PET-OMat-S (machine-learned potential) gives Mn2ZrTiO6 (space group R3, #146) (uniaxial [1-100] strain of +1%) a cell volume per atom of 12 Å3/atom.

optB86b-vdW predicts that Zn2PbSn (space group Pm) has a cell volume per atom of 22 Å3/atom.